DFT results

## trigonal FeWCl$_{6}$ (space group P$\bar{3}$1m, No. 162)
r2SCAN+U+rVV10 results
density: 3.84 g/cm³
energy above competing phases: 45 meV/atom